Simulation summary

[GGA-PBEsol] Sc4In3N7 (R-3m), R-3m order with 43% unlike pairs: energy relative to the R-3m ordering with 14% unlike pairs = 17.84 meV per atom